DFT results

r2SCAN meta-GGA gives B$_2$AsP [No. 122] a longitudinal piezoelectric e constant maximised over direction of 0.19 C/m², a max. longitudinal piezo coefficient d of 0.5 pC/N, a largest shear piezoelectric strain coefficient of 0.9 pC/N, an absolute value of the hydrostatic piezoelectric modulus d$_h$ of 0.0 pC/N, a maximum longitudinal piezoelectric voltage coefficient g$_{33}$* of 6.6 mV m/N and a maximum k_t² of 0.1 %.
r2SCAN meta-GGA predicts that vanadium dioxide fluoride [No. 9] has a C44 of 66.5 GPa, a C55 of 30.9 GPa, a C66 of 64.2 GPa, a C15 of -11.3 GPa, a C25 of -0.6 GPa and a C35 of -13.7 GPa.